Calculated properties

Calculations on solid-state SbBr3 (orthorhombic molecular crystal, Pnma (No. 62), Z = 4) with rev-vdW-DF2 (remark: this method missed its lab check on differences between like compounds; this functional's sublimation energies depend on the pseudopotentials) yield a sublimation energy excluding zero-point and thermal contributions of 89.0 kJ mol⁻¹, a molar sublimation enthalpy Δ_subH_m(298 K) of 84.1 kJ mol⁻¹, a ΔE (crystal → unrelaxed gas-phase molecules) of 105.0 kJ mol⁻¹ and an energy change upon gas-phase geometry optimization of a molecule extracted from the crystal of -16.0 kJ mol⁻¹. With DFT (r2SCAN), we obtain for the Ta(Zr)–V(O) complex in baddeleyite (ZrO2) (most favourable atomic arrangement for each defect charge) (remark: not checked against measurements) an Ω_rel at q = 0 of -5.0 Å3. Calculations on Ag on Zn's site next to a vacancy of O in wurtzite ZnO (P63mc) (charge 0, spin 1/2, about Cs symmetry, nucleus: O with 4 Zn at 1.94 to 1.99 Å, 3.5 Å from the atom with the most spin, mean of 2 alike) with r²SCAN on HSE06 geometries (remark: this charge is never the stable one; in a test radical the isotropic part was over 25% off the all-electron value) yield a ¹⁷O isotropic hyperfine coupling constant of -12.4 MHz and a ¹⁷O dipolar hyperfine coupling T (A∥ = a_iso + 2T) of -4.65 MHz. Calculations on gaseous Zr(NMe2)3(SMe) (name: tris(dimethylamido)(methanethiolato)zirconium) with ωB97M-V//ωB97X-D3(BJ) yield a Zr 4d character of the excess-electron orbital in the relaxed anion of 84 %, a C 2p character of the excess-electron orbital in the relaxed anion of 4 %, a weight of the relaxed anion's excess-electron orbital outside the span of the occupied free-atom shells of 4 % and an RMS orbital radius of the additional electron in the relaxed negative ion of 1.8 angstrom. With rev-vdW-DF2, we obtain for the activated complex for oxygen diffusion into the (110) face of tungsten (10.5 O nm⁻² adsorbed layer with 6 atoms per cell, most weakly bound atom, between its lowest-energy site at depth 0 to 2.15 Å and that at depth 2.15 to 4.3 Å, other atoms of the layer left on the surface) an O vib. freq. (fixed host, lower of 2 modes ⊥ to path) of 538 cm⁻¹ and a larger of the two oxygen normal-mode frequencies transverse to the reaction path with the host immobilized of 818 cm⁻¹. With r²SCAN on r²SCAN+rVV10 geometries, we obtain for a C atom (in C5H5Mg; bonded to H, 2 C and Mg; one of 5 alike) of reacted MgCp2 (split into C5H5Mg (on Pd) and C5H5 (on Pd)) on clean Pd(111) surface (coverage = 0.95/nm2) (remark: other products may be lower; a charge-transfer final state, so the main line may lie higher) a q_Bader(C) with the core hole (hole charge included) of -1.28 e and a change in adsorbate Bader electron population from the ground state to the core-hole state (overestimates electron transfer) of 0.51. Calculations on a Zn atom (bonded to 3 O and 1 H; to 4 O without the defect; 1.68 Å from the defect) at interstitial H (charge -1; as H on metal; nearest metals Zn at 1.6 Å, Zn at 1.7 Å, Zn at 2.7 Å, In at 2.9 Å and Zn at 3.2 Å) in amorphous In-Zn mixed oxide with a molar In-to-Zn ratio of 1:3 with HSE06 on r²SCAN geometries (remark: such values missed their lab check; a learned potential made the glass; usually not the lowest form at this charge; includes a lasting rearrangement of the glass) yield a QCC C_Q for Zn-67 of 51.2 MHz. Calculations on a C atom (bonded to H, O and 2 C) of intact adsorbed iPrOH on F-covered anatase TiO2(101) surface with 5.2 nm⁻² terminal and 5.2 nm⁻² bridging F (coverage = 0.86/nm2) with PBEsol ΔSCF on r²SCAN+rVV10 geometries (remark: not checked against measurements) yield a C 1s BE shift referenced to C bonded to H, O and 2 C in gas-phase iPrOH of 0.45 eV. Calculations on PF/RuAl(110) with mixed Al/Ru termination with rev-vdW-DF2 (remark: this method missed its lab check) yield a formation energy referenced to gas-phase HF, PH3 and H2 of -2.35 eV. With PBEsol ΔSCF on r²SCAN+rVV10 geometries, we obtain for a surface Ga atom (bonded to 3 N, and to O of the adsorbate; level with the adsorbate-free surface's top heavy atom; one of 2 alike) beside reacted HCOOH (split into CHO2 (on Ga) and H (on N)) on bare (10-10) face of GaN (coverage = 1.01/nm2) (remark: its lab check passed, but had no case like this; other products may be lower) a ΔBE(Ga 2p3/2) vs. the substrate peak of 0.24 eV. Calculations on an O atom (bonded to 2 In and 2 Ga; 3.68 Å from the defect) at an O vacancy (charge 0; the missing O was bonded to 4 In; nearest metals In at 1.7 Å, In at 2.2 Å, In at 2.4 Å, In at 2.8 Å and In at 3.3 Å) in amorphous In-Ga mixed oxide with a molar In-to-Ga ratio of 3:1 with HSE06 on r²SCAN geometries (remark: such values missed their lab check; a learned potential made the glass; it may ionize in a larger cell) yield a C_Q(¹⁷O) of -2.51 MHz. With r²SCAN-D4//ωB97X-D3(BJ), we obtain for gaseous Hf(NHtBu)(OMe)3 (name: (tert-butylamido)trimethoxohafnium) (remark: not checked against measurements) an IE_v of 7.61 eV and an ionization energy (adiabatic) of 7.23 eV. Calculations on the etch step (*Ge)3GeH + Cl2(g) → (*Ge)2GeHCl + *GeCl (Cl2 breaking the Ge-Ge back bond) on slab of Ge(111) whose top-layer atoms are each capped with one H (1.25 nm² surface cell) with r²SCAN+rVV10 (remark: a ligand bridges two atoms, which the equation doesn't show; other bonds change too) yield a ZPE correction to the reaction energy (separated reactants → product) of 0.02 eV. Calculations on Pb-doped GaN (P63mc, 1.39% of Ga sites substituted, 6.1×10²⁰ cm⁻³) (periodically doped with neutral impurities, r2SCAN cell parameters from before doping, excluding SOC) with DFT (r2SCAN) (remark: not checked against measurements; its carriers are neither clearly free nor bound) yield a total moment μ_tot per dopant of 0.97 μ_B, a local magnetic moment of Pb of 0.20 μ_B and a magnetic moment on the atoms neighboring Pb of 0.57 μ_B. With r²SCAN+rVV10, we obtain for the reaction Ga-O + NH3 → Ga-NH2 + H-O of one molecule with one Ga-O bond in amorphous Ga2O3 (at one 1.79 Å bond picked for a low transition state and for a low product, with the attacked Ga bonded to 4 O, and the leaving O to 2 Ga at an angle of 103° to the bond, with the molecule beside it, before it reacts) (remark: a learned potential made the glass; other bonds change too) a Ga(attacked)–O(leaving) distance of 2.92 angstrom, a Ga···N separation of the attacked centre and the guest molecule's N of 1.99 angstrom, a distance d(N–H) between the molecule's N and the H being transferred of 1.04 angstrom and a distance between the leaving O and the transferred H of 1.74 angstrom. Calculations on an O atom (bonded to 4 Zn; 3.15 Å from the defect) at an O vacancy (charge 0; the missing O was bonded to 1 Ga and 2 Zn; nearest metals Ga at 1.5 Å, Zn at 1.5 Å, Zn at 2.2 Å, Zn at 3.2 Å and Zn at 3.6 Å) in amorphous Ga-Zn mixed oxide with a molar Ga-to-Zn ratio of 1:5 with LAK on r²SCAN geometries (remark: such values missed their lab check; a learned potential made the glass) yield a C_Q(¹⁷O) of 2.64 MHz. With PBEsol on HSE06 geometries, we obtain for a Co(Al) center in α-Al2O3 (R-3c) (charge -1, spin 3/2, about C3 symmetry, nucleus: Al with 6 O at 1.89 to 1.93 Å, 2.7 Å from the atom with the most spin) (remark: the isotropic part lacks core polarization) an isotropic hyperfine parameter a for ²⁷Al of 0.16 MHz and a ²⁷Al anisotropic hyperfine constant b (A∥ = a + 2b) of 0.92 MHz. Calculations on the elementary step CH3CH2I* → C2H5* + I* on F-covered Mo(110) with 10.7 preadsorbed F atoms per nm² (surface cell area 1.12 nm²) with optB88-vdW//rev-vdW-DF2 (remark: the same calculation in rev-vdW-DF2 missed its lab check on clean surfaces' barriers; the layer rearranges into a higher form than its reference, and a lower one may exist; the layer has a lower arrangement that the search missed; further bonds break past the saddle) yield a reverse Ea relative to isolated adsorbed products of 1.73 eV. With PBEsol on HSE06 geometries, we obtain for the Si(Hf)–Cu(i) complex in monoclinic HfO2 (P21/c) (charge +2, spin 1/2, about C1 symmetry, nucleus: O with 1 Cu at 1.92 Å and 3 Hf at 2.13 to 2.17 Å, 1.92 Å from the atom with the most spin) a ¹⁷O isotropic hyperfine coupling constant of -21.9 MHz, a ¹⁷O dipolar hyperfine coupling T (A∥ = a_iso + 2T) of -15.7 MHz, a quadrupolar coupling constant χ of oxygen-17 of -3.27 MHz and a net unpaired spin inside the atomic Voronoi polyhedron of 0.092 electrons. Calculations on the gas-phase dissociation WOCl4(py) → WOCl3(py) + Cl (py: pyridine) with r²SCAN-D4//ωB97X-D3(BJ) (remark: not checked against measurements) yield a D_0 of 2.61 eV. Calculations on the Al(Y)–V(O) complex in cubic Y2O3 (charge -1, spin 1/2, on the Y site with 6 O at a mean 2.28 Å, about C1 symmetry, nucleus: O with 1 Al at 1.80 Å and 3 Y at 2.30 to 2.39 Å, 4.39 Å from the atom with the most spin) with r²SCAN on HSE06 geometries (remark: in a test radical the isotropic part was over 25% off the all-electron value) yield a ¹⁷O isotropic hyperfine coupling constant of -15.5 MHz and a ¹⁷O dipolar hyperfine coupling T (A∥ = a_iso + 2T) of -4.25 MHz. With r²SCAN with HSE06 band edges, we obtain for a C(S) center in sphalerite (ZnS) (remark: such peaks were too low in GaN) a peak emission energy Eem for hole capture at charge -2 (if radiative) of 1.60 eV. Calculations on the C(Si)–Mg(Si) complex in 4H-SiC (P63mc) (Si_k–Si_k site pair, M(q = -1) = 1 μ_B, M(q = -2) = 0 μ_B) with DD-r²SCAN (remark: such barriers missed their lab check, and real ones can be far lower) yield a classical barrier for electron capture at charge state -1 (configuration-coordinate diagram) of 0.87 eV, a Marcus-theory energy barrier to electron capture, initial charge -1 of 1.02 eV and a ΔEb for h⁺ capture (Marcus), initial charge state -2 of 0.87 eV. With DFT (r2SCAN), we obtain for Sn on Si's site next to Zn on Si's site in diamond cubic Si (Fd-3m) (net spin 1 μB at charge -1 and 0 μB at charge -2) (remark: such values missed their lab check) a reorganization energy in charge state -1, from the optimized geometry of charge state -2 of 0.11 eV, a Huang–Rhys factor in charge state -1, starting from the geometry of charge state -2 of 4.9, an accepting-mode phonon energy ħΩ for charge state -1, along the -1/-2 configuration coordinate of 22 meV, a reorganization energy in charge state -2, from the optimized geometry of charge state -1 of 0.12 eV, a Huang–Rhys factor in charge state -2, starting from the geometry of charge state -1 of 4.8 and an accepting-mode phonon energy ħΩ for charge state -2, along the -1/-2 configuration coordinate of 24 meV.